Computed values

| Compound | System | Theory | Magnetic moment [μ_B/atom] |
|---|---|---|---|
| WRh2Co | thin film exposing the (100) face, about 8 Å thick ({0001} on the underlying hexagonal axes), with Mo for the outermost Co | LDA | 0.0 |